Computed values

amorphous InGaZnO4 of low density (5.24 g/cm³), O atom (bonded to 1 In and 2 Ga at 1.83 to 2.11 Å), defect-free, quenched sample 7 by LAK on r2SCAN geometries (remark: such values missed their lab check; a learned potential made the glass) => ¹⁷O quadrupolar coupling constant C_Q 4.42 MHz